## the second transition state in the aqueous oxidation of the Ge-Si bond of Ge(OH)3-SiH3 (a cluster model of SiGe) by H2SO5, 3 further explicit waters, etchant at 1 mol/L, its parts already together, multistep oxidation; at this point: Ge-O forms, O-O breaks and 2 H transfers
B3LYP-D4/C-PCM results
germanium–silicon separation along the bond to the leaving group: 3.381 Å
absolute value of the imaginary frequency: 482 1/cm
length of the forming Ge–O bond: 2.271 Å
angle of the bond being formed to the leaving-group bond: 28 degrees

## cubic ZrN (Fm-3m, no. 225), under uniaxial tension along [211], all other stress components relaxed
DFT (r2SCAN) results
volume change at 15% tensile strain: 7.8 %
volume change at 16% tensile strain: 8.3 %
volume change at 17.5% tensile strain: 9.2 %
volume change at 20% tensile strain: 10.8 %

## the gas-phase reaction CH3CH2N(CH3)CH3 → CH3CH2NCH3 + CH3
CCSD(T)//PBE0-D3(BJ) results
remark: not checked against measurements
enthalpy of reaction at 298 K: 322.9 kJ mol⁻¹

## short-circuited Mo(110)/Pca2_1-HfO2(001)/Mo(110) heterostructure, 8 cation planes thick, bcc Mo strained to fit the film, abrupt single-domain model, polarization counted from cubic fluorite, with 1 O removed for each outermost cation at its top interface, polarized toward the top interface
RPBE on r2SCAN+rVV10 geometries results
remark: not checked against measurements
change in electron barrier height at the top interface relative to the stoichiometric interface: -1.62 eV

## α-cristobalite SiO2(101) with 4.9 single silanols per nm², C atom (in C16H36MgN4; bonded to 3 H and C; C-C 1.52 Å; one of 8 alike) of reacted bis(N,N'-diisopropylacetamidinato)magnesium (turned into C16H36MgN4 (with H2 from the slab, on O)), coverage 0.61 per nm²
HSE06 ΔSCF on r2SCAN+rVV10 geometries results
remark: not checked against measurements; other products may be lower
core-level C 1s binding-energy shift (relative to C bonded to 3 H and C in gaseous Mg(iPr-amd)2, a mean over 8 such atoms): 0.56 eV

## MgAl2O4 spinel, Pt substitutional on Mg, at the chemical-potential limit giving the lowest formation energy, Δμ(Pt) = 0 eV, Δμ(Mg) = -5.14 eV (elemental references)
r2SCAN with HSE06 band edges results
remark: an unsure finite-size correction; not checked against measurements
defect formation energy at the valence band maximum (q = +3): -1.50 eV

## indium gallium oxide (amorphous, 1 In per 1 Ga), nearest metal to an H on metal at an O vacancy holding one H (charge -1; with two electrons trapped on metals)
DFT (r2SCAN) results
remark: such values missed their lab check, which had only other elements; a learned potential made the glass; most sites may ionize in a larger cell; some sites aren't minima in HSE06; most sites are probably less stable than at charge +1
mean magnitude of the ¹¹⁵In quadrupolar coupling constant C_Q over 12 sites where that atom is In: 275 MHz
lowest absolute value of C_Q(¹¹⁵In) across 12 sites occupied by indium: 111 MHz
¹¹⁵In quadrupole coupling e²qQ/h (C_Q), largest magnitude among 12 sites occupied by In: 442 MHz
¹¹⁵In NQCC (C_Q) magnitude scatter (1σ, N = 12 In sites): 101 MHz
mean magnitude of the nuclear quadrupole coupling constant C_Q of ¹¹⁵In over the 9 sites bonded to 4 O and 1 H: 300 MHz
mean magnitude of the nuclear quadrupole coupling constant C_Q of ¹¹⁵In over the 3 sites bonded to 5 O and 1 H: 200 MHz

## oxygen diffusion along the CSL heterointerface of Ru(0001) and N-terminated TiN(111), 16:13 coincidence cell, rotation angle 13.9°, TiN strained by 0.3% and 0.3%
DFT (r2SCAN) results
remark: this method missed its lab check; an idealized interface; some host atoms leave their sites in the lowest form
[2-1-10] diffusion activation energy, migration plus any defect formation: 2.85 eV
[01-10] diffusion activation energy, migration plus any defect formation: 2.85 eV
activation energy in the easiest direction minus the bulk value: 1.71 eV
effective boundary activation energy with segregation, Qgb + E_seg, minus the bulk activation energy (lowest-Q direction): -0.29 eV